Computed values

monoclinic Pd2PtSn4 (C2/m) by hybrid DFT (HSE06) → formation energy -0.60 eV per atom
triclinic AuGaTe2 (P1) by rVV10 → volume 30.5 Å³ per atom